DFT results

[GGA-PBEsol] Au diffusion within the Σ5 symmetric tilt grain boundary with (210) boundary plane and [001] tilt axis in fcc Rh (remark: the same calculation in r2SCAN missed its lab check): ΔE_seg (reference: most stable solute site in bulk Rh, negative = segregation favored) = -0.76 eV